Task: estimate the r2SCAN+rVV10 result for the reaction NiBr* + Cl* → Ni vacancy + NiClBr(g) at a top Ni atom (originally bonded to 5 Cl) on NiCl2(10-14) (1.44 nm² cell) (remark: not checked against measurements).
Answer: etch product desorption energy 3.41 eV

Q: What does r2SCAN give for an In atom (bonded to 6 O; 2.87 Å from the defect) at interstitial H (charge -1; as a hydroxyl; nearest metals In at 2.6 Å, In at 2.7 Å, In at 2.8 Å, In at 2.9 Å and In at 2.9 Å) in amorphous In2O3 (remark: such values missed their lab check, which had only other elements; a learned potential made the glass; it may ionize in a larger cell; metals trap two of the electrons, and in HSE06 such forms are almost never as stable as charge +1; includes a lasting rearrangement of the glass)?
A: The ¹¹⁵In quadrupolar coupling constant C_Q is 135 MHz and the asymmetry parameter of the nuclear quadrupole interaction is 0.07.